{"compound": "rutile germanium dioxide", "system": "Al_Ge-Sb_Ge pair, charge 0, atom: Al with 6 O at 1.85 to 1.92 Å, part of the defect", "method": "r²SCAN ΔSCF", "remark": "such values missed their lab check, which had only other elements", "Al 2p core-level binding energy shift relative to substitutional Al on the Ge site in charge state -1 [eV]": 0.39, "initial-state contribution to the Al 2p core-level shift relative to substitutional Al on the Ge site in charge state -1 [eV]": 0.39, "core-hole screening contribution to the Al 2p binding-energy shift with respect to substitutional Al_Ge with charge -1 [eV]": 0.00}
{"compound": "Pr-substituted m-phase Hf0.5Zr0.5O2 (P21/c) with a Pr cation fraction of 6.25% and a compensating O-vacancy fraction of 1.56%", "system": "cell and ions relaxed to zero stress, single Hf15Zr15Pr2O63 SQS cell", "method": "DFT-PBEsol", "remark": "not checked against measurements", "minimum pseudocubic lattice parameter [Å]": 5.148, "intermediate pseudocubic lattice constant [Å]": 5.221, "longest cell edge in the pseudocubic setting [Å]": 5.312}
{"compound": "wurtzite GaN with Sr on 25% of the cation sites and Ge on 25% of the cation sites", "system": "stress-free, one quasi-random Ga24Sr12Ge12N48 cell", "method": "HSE06 on r²SCAN+rVV10 geometries", "remark": "this method missed its lab check", "calculated VBM–CBM gap (counting any defect levels) [eV]": 1.33}
{"compound": "pristine AlN (10-10) facet", "system": "surface Al atom (bonded to H and 3 N; 0.1 Å below the adsorbate-free surface's top heavy atom) beside intact adsorbed SiH2I2, adsorbed at an areal density of 1.08/nm²", "method": "HSE06 ΔSCF on r²SCAN+rVV10 geometries", "remark": "its lab check passed, but had no case like this; its calibration, in a metal, may not carry over; at best metastable, as a reacted form is lower", "Al 2p3/2 core ionization energy (relative to the vacuum level of the surface with no adsorbate, calibrated using one experimental peak) [eV]": 78.47}
{"compound": "loss of one H atom from adsorbed CH2CHCCH to the Si/Ti-terminated Ti5Si3(0001) surface, leaving CH2CHCC* and H*", "method": "r²SCAN+rVV10//rev-vdW-DF2", "remark": "not checked against measurements; run without spin, with rev-vdW-DF2's change with spin added; the program warned about an electronic state", "ΔE_rxn (species adsorbed separately) [eV]": -0.48}
{"compound": "aluminum arsenide (AlAs)", "system": "Ti_Al, total magnetic moment 0 μB for q = +1 and 1 μB for q = 0", "method": "DFT-r2SCAN", "remark": "this method missed its lab check", "(+/0) defect level above the top of the valence band [eV]": 0.75, "(+/0) defect level below the bottom of the conduction band [eV]": 1.06}
{"compound": "gaseous ZnMe(OH)", "system": "name: hydroxo(methyl)zinc", "method": "G0W0@ωB97X-D3(BJ)//ωB97X-D3(BJ)", "binding energy of occupied level 1, counted from the highest, with levels of like energy grouped [eV]": 10.7}
{"compound": "monoclinic HfO2", "space_group": "P21/c", "system": "Ti on Hf's site next to interstitial H, net spin 1 μB at charge 0 and 0 μB at charge -1, in a metastable form at charge 0", "method": "HSE06 + one-dimensional multiphonon theory", "remark": "one charge is never the lowest (negative U); a lower electronic state was found; one vibration describes it poorly; the host also self-traps holes; other routes probably dominate; such values missed their lab check badly, and real capture can be far faster", "hole trapping cross-section at 300 K, direct multiphonon mechanism, trap charge -1 before capture [cm²]": 7.1e-18, "hole trapping cross-section at 150 K, direct multiphonon mechanism, trap charge -1 before capture [cm²]": 9.6e-18, "hole trapping cross-section at 450 K, direct multiphonon mechanism, trap charge -1 before capture [cm²]": 9.7e-18, "hole capture coefficient C_p at 300 K by direct multiphonon capture, initial charge state -1 [cm³/s]": 4.7e-11, "apparent activation energy E_σ for hole capture at charge -1, from the cross-section near 300 K [eV]": 0.01}
{"compound": "dissociative step O2* → 2 O* on the Ru(0001) slab precovered to 3.1 Me-amd nm⁻²", "system": "1.59 nm² cell, Me-amd: N,N'-dimethylacetamidinate", "method": "harmonic transition-state theory on RPBE//rev-vdW-DF2", "remark": "any barrier to entering the layer is left out", "log10 of the reactive sticking coefficient at 300 °C, neglecting site blocking by the layer": 0.0}
{"compound": "prereaction complex for gas-phase formation of Ti(CH3CH2O)F3 and HF from TiF4 and CH3CH2OH by protonolysis", "system": "total electron spin 0", "method": "r²SCAN-D4//ωB97X-D3(BJ)", "remark": "not checked against measurements", "enthalpy minus the summed enthalpies of the isolated reactants, all at 298 K [kJ mol⁻¹]": -63.0}
{"compound": "low quartz (silica)", "system": "Hf_Si-S_O pair, charge +3, spin 1/2, about C1 symmetry, nucleus: O with 2 Si at 1.62 to 1.63 Å, 2.78 Å from the atom with the most spin", "method": "DFT-HSE06", "p-orbital spin population in the atom's PAW sphere [electrons]": 0.027}
{"compound": "HfF2(a) + H(a) → HfF(a) + HF(a) step on the Si termination of HfSi(210) (axis lengths b < c < a)", "method": "rev-vdW-DF2", "d_TS(Hf-F), breaking bond [Å]": 3.51, "length of the forming F-H bond in the transition state [Å]": 1.18, "magnitude of the imaginary vibrational wavenumber at the saddle point, slab kept rigid [cm^-1]": 891, "net QTAIM charge on the adsorbate in the transition state [e]": 0.07, "ZPE correction to the forward barrier [eV]": -0.07}
{"compound": "β-ZrF4(100) with one added ZrF4 unit", "system": "reaction Zr(acnac)2* + F* + Hacnac(g) → Zr(acnac)3* + HF(g) (acnac = 4-iminopent-2-en-2-olate) at the added Zr atom (originally bonded to 6 F), 1.54 nm² cell", "method": "RPBE//r²SCAN+rVV10", "remark": "not checked against measurements; a state may be metastable", "ligand-uptake reaction energy [eV]": 1.16}
{"compound": "a single Ni adatom at a B step (with a triangular microfacet) of Hf(0001)", "method": "transition-state theory on RPBE with PBEsol's prefactor", "remark": "the same calculation in r2SCAN+rVV10 missed its lab check on barriers", "terrace site-to-site jump frequency per path at 25 °C [s⁻¹]": 6.9e+08, "terrace site-to-site jump frequency per path at 100 °C [s⁻¹]": 3.7e+09, "terrace site-to-site jump frequency per path at 250 °C [s⁻¹]": 2.5e+10, "terrace site-to-site jump frequency per path at 400 °C [s⁻¹]": 7.1e+10}
{"compound": "tetragonal (P42/nmc) Hf0.25Zr0.75O2 with Ca on 6.25% of the cation sites and compensating vacancies on 3.12% of the O sites", "system": "stress-free, one quasi-random Zr23Hf7Ca2O62 cell", "method": "r²SCAN+rVV10", "remark": "the tetragonal cell is distorted, and is tetragonal only on average", "density [g/cm^3]": 6.804, "ω_eff of the polar phonons [cm^-1]": 243}
{"compound": "amorphous InGaO_x (In/Ga = 1/5)", "system": "nearest metal to an H on metal at an O vacancy holding one H (charge +1)", "method": "HSE06 ΔSCF on r²SCAN geometries", "remark": "not checked against measurements; a learned potential made the glass; some sites aren't minima in HSE06; some sites include a lasting rearrangement of the glass", "intersite spread in the chemical shift of the Ga 2p photoelectron binding energy (1σ, restricted to the 24 sites where that atom is Ga) [eV]": 0.36}
{"compound": "crystalline BAs (F-43m) containing 3.12 Se_As impurities per hundred As sites (1.1×10²¹ cm⁻³)", "system": "periodic dopants in the neutral charge state, lattice vectors of the r2SCAN-relaxed undoped host, spin-orbit effects omitted", "method": "HSE06 on r²SCAN geometries", "remark": "this method missed its lab check", "E_F − E_V [eV]": 2.072, "conduction-electron optical mass m_opt [m_0]": 0.382, "Drude plasma frequency [eV]": 2.03}
{"compound": "the reaction SiH3Cl* → SiH3* + Cl* on Si-terminated C54-TiSi2(111) precovered with 1.7 C6H6 per nm²", "system": "1.82 nm² cell", "method": "r²SCAN+rVV10//rev-vdW-DF2", "remark": "the same calculation in rev-vdW-DF2 missed its lab check on clean surfaces' barriers; only an estimate, as no saddle converged", "transition-state energy relative to the separately adsorbed products [eV]": 0.45, "transition-state level on the energy profile, with the gas-phase reactant as zero [eV]": -0.33}
{"compound": "bare Mo(110)", "system": "band of the W-F stretch of F bonded to W (one mode per cell) at the reacting site after the step WF6 → WF5* + F*, 1.1 nm² cell", "method": "DFT-PBEsol", "remark": "not checked against measurements; the product may have lower forms", "IR intensity per cell with the field normal to the surface [km/mol]": 110}
{"compound": "gallium nitride (GaN)", "system": "Li_Ga-H_i pair, charge +1, spin 1, about Cs symmetry, nucleus: N with 3 Ga at 1.95 to 1.99 Å and 1 Li at 2.05 Å, with the most spin, mean of 2 alike", "method": "DFT-HSE06", "¹⁴N HFC principal value A_ii (lowest in magnitude) [MHz]": -5.22, "nitrogen-14 hyperfine interaction tensor eigenvalue with the middle absolute value [MHz]": -5.55, "largest-magnitude principal component of the nitrogen-14 hyperfine interaction [MHz]": 46.5, "part of the ¹⁴N hyperfine constant a_iso due to core-electron spin polarization [MHz]": -17.6}
{"compound": "gaseous NbI5", "system": "name: niobium pentaiodide", "method": "G0W0@ωB97X-D3(BJ)//ωB97X-D3(BJ)", "remark": "not checked against measurements", "binding energy of occupied level 7, counted from the highest, with levels of like energy grouped [eV]": 11.7, "binding energy of occupied level 8, counted from the highest, with levels of like energy grouped [eV]": 11.9, "binding energy of occupied level 9, counted from the highest, with levels of like energy grouped [eV]": 12.3, "binding energy of occupied level 10, counted from the highest, with levels of like energy grouped [eV]": 20.7, "binding energy of occupied level 11, counted from the highest, with levels of like energy grouped [eV]": 21.1, "binding energy of occupied level 12, counted from the highest, with levels of like energy grouped [eV]": 21.6}
{"compound": "Ga-doped polar orthorhombic Hf0.25Zr0.75O2 (Pca2₁) with Ga on 12.5% of cation sites and charge-compensating vacancies on 3.12% of O sites", "system": "zero external stress, single Zr21Hf7Ga4O62 SQS cell, concerted ferroelectric switching by O migration across the cation layers via Pbcm", "method": "DFT-r2SCAN", "remark": "not checked against measurements; the polar phase is strongly distorted; includes an atom's hop to another site", "polarization switching barrier [meV per formula unit]": 152.2, "energy difference between the reversed and initial states at fixed dopant positions [meV per formula unit]": 18.0, "c-axis spontaneous polarization, half the polarization change on switching [μC/cm²]": 78.0}
{"compound": "gaseous SbH2(OSiMe3)", "system": "name: dihydrido(trimethylsiloxo)antimony", "method": "binary-encounter-Bethe (BEB) theory on G0W0 levels//ωB97X-D3(BJ)", "remark": "this method missed its lab check", "maximum of the total ionization cross section σ_ion(E) for electron collisions [Å²]": 20.0}
{"compound": "gaseous SbCl2(NEtMe)", "system": "name: dichloro(ethylmethylamido)antimony", "method": "binary-encounter-Bethe (BEB) theory on G0W0 levels//ωB97X-D3(BJ)", "remark": "not checked against measurements", "total electron-impact ionization cross section Q_ion(70 eV) [Å²]": 22.6, "total electron-impact ionization cross section Q_ion(100 eV) [Å²]": 21.6, "total electron-impact ionization cross section Q_ion(200 eV) [Å²]": 16.7, "total electron-impact ionization cross section Q_ion(500 eV) [Å²]": 9.54, "total electron-impact ionization cross section Q_ion(1000 eV) [Å²]": 5.72}
{"compound": "alpha-alumina", "space_group": "R-3c", "system": "Rh_i, charge +2, spin 1/2, about Ci symmetry, nucleus: O with 4 Al at 1.85 to 1.98 Å, 4.67 Å from the atom with the most spin, mean of 2 alike", "method": "PBEsol on HSE06 geometries", "isotropic ¹⁷O hyperfine constant A_iso [MHz]": -4.63, "¹⁷O dipolar hyperfine coupling T (A∥ = a_iso + 2T) [MHz]": -0.94, "C_Q(¹⁷O) [MHz]": 2.13, "site spin magnetisation (Voronoi-cell integration) [electrons]": 0.006}
{"compound": "TiN(111) with a full NH adlayer extending the nitrogen sublattice", "system": "C atom (bonded to 2 H, C and Al; one of 3 alike) of intact adsorbed AlEt3, adsorbed at an areal density of 1.08/nm²", "method": "r²SCAN on r²SCAN+rVV10 geometries", "remark": "an idealized termination; the hole is probably overscreened in this small cell", "atoms-in-molecules (AIM) charge on C with the core vacancy present and its charge counted [e]": -1.26, "extra electrons in the adsorbate's Bader volumes with the core hole relative to the ground state (overestimate of charge transfer)": 0.22}
{"compound": "wurtzite ZnO:In with 8.33% cation-site substitution and 4.17% of cation sites vacant for charge compensation", "system": "cell and ions relaxed to zero stress, single Zn42In4O48 SQS cell", "method": "DFT-PBEsol", "remark": "not checked against measurements; the gap is narrow, which makes responses unsure", "thickness-extensional coupling factor squared, k_t² [%]": 22.3}
{"compound": "protolytic elimination of CH4 from Pt(CH3)F(CO)2 + HF to form PtF2(CO)2 in the gas phase", "method": "PW6B95-D3(BJ)//ωB97X-D3(BJ)", "remark": "the same calculation in ωB97M-V missed its lab check on transition metals' reaction enthalpies", "enthalpy change of the reaction at 298 K [kJ mol⁻¹]": -4.8}
{"compound": "scission of chemisorbed Mo(PF3) into adsorbed Mo and adsorbed PF3 on Si-terminated Mo5Si3(110)", "method": "harmonic transition-state theory on rev-vdW-DF2", "remark": "this method missed its lab check on barriers", "300 °C reverse rate constant per site at unit coverages, log10(k/s⁻¹)": 5.0}
{"compound": "a-In-Ga-Zn-O (In:Ga:Zn = 10:1:1) containing an O_i defect", "system": "at a site where it relaxes in charge state 0 to a peroxide ion, with O–In bonds of 2.17 and 2.21 Å on one O and 2.16 and 2.24 Å on the other", "method": "HSE06 (relaxed in HSE06)", "remark": "a learned potential made the glass; not checked against measurements, and a related check on crystals missed; one site in one model; includes a lasting rearrangement of the glass", "effective electron correlation energy (U) [eV]": -1.14}
{"compound": "the intermediate in the aqueous cleavage of the Si-C bond of SiF3-CH2F (a cluster model of a low-k film, as made or after a plasma) by water", "system": "3 further explicit waters, in pure water, associative path; at this point: adduct", "method": "B3LYP-D4/C-PCM", "distance between the central Si and the leaving C [Å]": 1.895, "new-bond length d(Si–O) [Å]": 1.689, "new bond–leaving group bond angle [degrees]": 121}
{"compound": "ordered Hf0.5Zr0.5O2", "space_group": "Pc", "system": "La_Hf-Ta_Hf pair, polar orthorhombic phase, Hf and Zr in alternate (001) planes, charge +1, spin 1/2, about C1 symmetry, nucleus: O with 1 O at 2.08 Å, 1 Hf at 2.10 Å, 1 Zr at 2.10 Å and 1 La at 2.32 Å, with the most spin", "method": "r²SCAN on HSE06 geometries", "remark": "a lower, rearranged state exists; in a test radical the isotropic part was over 25% off the all-electron value", "isotropic ¹⁷O hyperfine constant A_iso [MHz]": -81.9, "¹⁷O dipolar hyperfine coupling T (A∥ = a_iso + 2T) [MHz]": -80.4}